First-principles data

Compound; Space group; Case; Functional; Result
ScAgIn; Amm2, No. 38; -; WC; theoretical electronic band gap 0.00 eV
A15 V3Ge; Pm-3n; +2.4% uniaxial strain along [110], other dimensions held; r2SCAN+rVV10; "D(E) averaged from about 0.2 eV below to about 0.2 eV above EF 1.365 states/eV per atom; E_strain 6.001 meV per atom; stress along the uniaxial loading direction (positive for tension) 6.343 GPa"
Na2MgZnSTe2; Cm, No. 8; -; HSE06 hybrid DFT; theoretical smallest direct gap 2.809 eV
Sr3CaS4; Pm-3m; -; HSE06+BSE; real part of the complex refractive index at 589 nm with excitonic effects 2.398